Calculated properties

Q: What does PET-MAD-S 1.6 (machine-learned potential) give for Mo2ZrCN2 (P3m1)?
A: The volume is 11 Å³/atom.

Q: What does r2SCAN give for FrCsAt2 (P4/mmm) (-1.6% biaxial strain in the (001) plane)?
A: The volume is 53 Å³/atom.

Task: estimate the LDA result for Sc$_2$InYTe$_2$ (P4mm, no. 99).
Answer: volume 25 Å³/atom

Q: What does PBEsol give for Ga$_8$NP$_7$ (P-4m2, no. 115)?
A: The volume is 19 Å³/atom.